Simulation summary

With PBEsol ΔSCF on r2SCAN+rVV10 geometries, we obtain for a surface O atom (bonded to H and Si, and to Hf of the adsorbate; level with the adsorbate-free surface's top heavy atom) beside the adsorbed product of the step O-Hf(NEtMe)3* → O-Hf(NEtMe)(NMeCHMe)* + HNEtMe (earlier: Hf(NEtMe)4 binds at O-H and loses NEtMe as HNEtMe) on α-cristobalite SiO2(101) with 4.9 Q³ silanols/nm² (adsorbed at an areal density of 0.61/nm²) (remark: its lab check passed, but had no case like this; the product may have lower forms) a core-level O 1s binding energy (from the vacuum level of the adsorbate-free surface, calibrated to one measured line) of 539.57 eV and a core-level O 1s binding-energy shift (relative to the substrate's own line) of 1.63 eV.